Simulation summary

BaLaZn4 (space group Imm2)
functional: r²SCAN
5p orbital population per Ba atom (occupied states): 6.0
normalized first moment of the occupied Ba 5p projected density of states about E_F: -13.78 eV
5d orbital population per La atom (occupied states): 3.0
normalized first moment of the occupied La 5d projected density of states about E_F: -1.69 eV
4f orbital population per La atom (occupied states): 0.2
normalized first moment of the occupied La 4f projected density of states about E_F: -1.01 eV

ordered NaAlTe0.5S1.5 (space group C2)
functional: r²SCAN+rVV10 shifted to the HSE06 gap
photon energy hν at the 1 per micron onset of direct absorption: 4.30 eV
calculated offset of the absorption onset above the band gap: 0.20 eV
photon energy hν at the 10 per micron onset of direct absorption: 4.85 eV
optical absorption coefficient for vertical transitions at a wavelength of 589 nm: 0.00 per μm
ideal solar cell efficiency η (thickness L = 0.5 μm, direct absorption): 0.0 %

Zr3NbIn2 (space group Cmmm)
functional: r²SCAN
4d orbital population per Zr atom (occupied states): 3.0
normalized first moment of the occupied Zr 4d projected density of states about E_F: -1.50 eV
4d orbital population per Nb atom (occupied states): 4.4
normalized first moment of the occupied Nb 4d projected density of states about E_F: -1.14 eV
5s orbital population per In atom (occupied states): 1.1
normalized first moment of the occupied In 5s projected density of states about E_F: -6.05 eV

Zr6PtGe2 (space group P-62m)
functional: r²SCAN
interband part of Im ε(ω) at a photon energy of 0.5 eV: 77
interband part of Im ε(ω) at a photon energy of 0.75 eV: 43
interband part of Im ε(ω) at a photon energy of 1 eV: 27
interband part of Im ε(ω) at a photon energy of 1.25 eV: 29
interband part of Im ε(ω) at a photon energy of 1.5 eV: 29
interband part of Im ε(ω) at a photon energy of 2 eV: 20

BiTa2O6F (space group Imma)
functional: r²SCAN
V_zz(Bi): 17.3 ×10²¹ V/m²
bismuth electric field gradient (EFG) asymmetry parameter: 0.85
Bi quadrupolar coupling magnitude: 177 MHz
highest-frequency Bi NQR line: 27.7 MHz
V_zz(F): 5.83 ×10²¹ V/m²
fluorine electric field gradient (EFG) asymmetry parameter: 0.91

La2Pd3AgSi4 (space group P-4m2)
functional: r²SCAN
average Bader volume of La: 21.0 Å³
average Bader volume of Pd: 20.4 Å³
average Bader volume of Ag: 18.9 Å³
average Bader volume of Si: 16.2 Å³

ordered TiTa0.5Nb0.5C2 (space group P2/m)
functional: r²SCAN
reflection dip wavelength λ_dip: 610 nm
reflectivity at the bottom of the spectral dip: 32 %

Mn5Al (space group Cmmm)
functional: r²SCAN
interband part of Im ε(ω) at a photon energy of 0.5 eV: 61
interband part of Im ε(ω) at a photon energy of 0.75 eV: 40
interband part of Im ε(ω) at a photon energy of 1 eV: 35
interband part of Im ε(ω) at a photon energy of 1.25 eV: 33
interband part of Im ε(ω) at a photon energy of 1.5 eV: 23
interband part of Im ε(ω) at a photon energy of 2 eV: 19

ZnIn2Te2Se2 (space group P1)
functional: GW (G0W0@r²SCAN)
calculated band gap: 1.88 eV

TiNb6Mo2 (space group C2/m)
functional: r²SCAN
volume per atom: 17.3 Å3/atom

La2Ag3AuZn4 (space group P-4m2)
functional: r²SCAN
La 5d projected DOS at the Fermi level (states/eV per La atom): 1.84
La 4f projected DOS at the Fermi level (states/eV per La atom): 0.15
Ag 4d projected DOS at the Fermi level (states/eV per Ag atom): 0.052
Au 5d projected DOS at the Fermi level (states/eV per Au atom): 0.072
Zn 3d projected DOS at the Fermi level (states/eV per Zn atom): 0.009

AuSbOSe (space group P21)
functional: r²SCAN
m_h* (∥ b): 0.82 mₑ
effective mass of holes in a direction inclined at 5° to [10−1]: 0.86 mₑ
hole effective mass at 20° from the normal to the bc plane: 6.1 mₑ

Au5Si (space group P1)
functional: r²SCAN
C44: 20.6 GPa
C55: 21.1 GPa
C66: 27.4 GPa
C14: 0.3 GPa
C15: 8.6 GPa
C16: 20.6 GPa

W2AlGe3 (space group P4mm)
functional: r²SCAN
average Bader volume of W: 18.5 Å³
average Bader volume of Al: 6.4 Å³
average Bader volume of Ge: 15.5 Å³

C12H16N2O4 (space group P21/c)
functional: r²SCAN+rVV10
ΔE_f: -0.33 eV per atom

SrLa3Ir8 (space group R3m)
functional: r²SCAN
volume-normalised absorption cross-section of a small spherical particle in water over 400–700 nm: 14 μm²/μm³
volume-normalised absorption cross-section of a small spherical particle in water over 700–1350 nm: 2.5 μm²/μm³